Simulation summary

iron monotelluride, 2D form by PBE -> highest spin magnetic moment among all atomic sites 1.875 μ_B
cobalt dichloride, 2D form, +2.4% biaxial strain in its plane by PBE -> highest spin magnetic moment among all atomic sites 2.522 μ_B, E_strained − E_unstrained 6.304 meV/atom, avg. in-plane σ2D (tension > 0) 1.112 N/m
CuNiGaF6 (space group P321, #150) by PBE+U -> highest spin magnetic moment among all atomic sites 1.830 μ_B
La2CoAlO6 (space group P4/mmm, #123) by WC (remark: doubtful) -> highest spin magnetic moment among all atomic sites 1.002 μ_B
RuWO5 (space group P4/nmm, #129) by HSE06 -> highest spin magnetic moment among all atomic sites 0.332 μ_B
Sr2FeB2O6 (space group P2_1/c, #14) by PBE+U -> highest spin magnetic moment among all atomic sites 3.740 μ_B
Sr2MnFeO6 (space group P4/mmm, #123), +1.5% biaxial strain in the (001) plane by r2SCAN+rVV10 -> highest spin magnetic moment among all atomic sites 3.272 μ_B
MgCdCrO4 (space group Imma, #74) by PBE+U -> highest spin magnetic moment among all atomic sites 2.360 μ_B
Na4IrO4 (space group I4/m, #87), -2.4% uniaxial strain along [110] by PBE -> highest spin magnetic moment among all atomic sites 1.621 μ_B, E_strained − E_unstrained 1.929 meV/atom, longitudinal stress in uniaxial tension (+) or compression (−) -1.787 GPa
CoF2, sheet by LDA -> highest spin magnetic moment among all atomic sites 2.613 μ_B
NiMn2SnO6 (space group R3, #146), +1.5% biaxial strain in the (0001) plane by PBE -> highest spin magnetic moment among all atomic sites 3.995 μ_B, E_strained − E_unstrained 3.980 meV/atom, mean in-plane stress (negative in compression) 4.158 GPa
Na2VMn2O7 (space group P-1, #2) by PBE+U -> highest spin magnetic moment among all atomic sites 3.170 μ_B